Simulation summary

1. LaRu₂Si₂N in No. 139, +1.5% strain applied along the [110] axis: PET-OMat-S (machine-learned potential) (remark: without LO-TO splitting) highest optical phonon frequency at Γ 966 cm-1
2. Sc₄O₂SbTe in No. 187: DFT (r2SCAN) density of states within about 0.2 eV of the Fermi energy 0.390 states/eV per atom
3. InAlO₃ in No. 160: DFT-PBEsol stiffness matrix element C33 324.1 GPa, stiffness matrix element C44 105.3 GPa, Poisson's ratio (Voigt–Reuss–Hill average) 0.304, longitudinal wave velocity of the polycrystalline aggregate 7.389 km/s, isotropic aggregate VS 3.919 km/s, Debye temperature (elastic) 587.6 K
4. HfZnGa2 in P4/mmm: DFT-PBEsol ΔEf -0.43 eV per atom